HSE06 hybrid DFT gives interstitial Ti in diamond cubic Si in Fd-3m (charge +2, spin 1, about C3v symmetry, nucleus: Si with 4 Si at 2.34 to 2.47 Å and 1 Ti at 2.48 Å, 2.48 Å from the atom with the most spin, mean of 3 alike) (remark: the isotropic part lacks core polarization) an A_iso(²⁹Si) of 17.2 MHz and an A_dip(²⁹Si) (A∥ = A_iso + 2A_dip) of -0.88 MHz.